First-principles data

According to r2SCAN, rhombohedral GdTc<sub>3</sub>O<sub>12</sub> in R3c has a saturation magnetisation μ_0M_s of 0.24 T.

At the r2SCAN level, hexagonal U<sub>2</sub>OsAl<sub>3</sub> in P6<sub>3</sub>/mmc shows a saturation magnetisation μ_0M_s of 0.59 T and a spin polarization at the Fermi level of 73 %.

At the r2SCAN level, rhombohedral KZn3(CO3)4 in No. 155 shows a saturation magnetisation μ_0M_s of 0.054 T and a spin polarization at the Fermi level of -98 %.

At the r2SCAN level, hexagonal Yb<sub>5</sub>Si<sub>3</sub>O<sub>12</sub>S in P6<sub>3</sub>/m shows a saturation magnetisation μ_0M_s of 0.17 T and a spin polarization at the Fermi level of -95 %.

At the r2SCAN level, TiFe2Zn in P4/mmm shows a saturation magnetisation μ_0M_s of 0.63 T and a spin polarization at the Fermi level of -23 %.

At the r²SCAN+U level, triclinic Ca<sub>2</sub>CoAlO<sub>5</sub> in P1 shows a saturation magnetisation μ_0M_s of 0.33 T.

According to r2SCAN, ZrTiIr2 in P4/mmm has a saturation magnetisation μ_0M_s of 0.025 T and a spin polarization at the Fermi level of 9 %.

At the r²SCAN+U+rVV10 level, monoclinic SrAg<sub>2</sub>MnBr<sub>8</sub> in P2/m shows a saturation magnetisation μ_0M_s of 0.10 T and a spin polarization at the Fermi level of 91 %.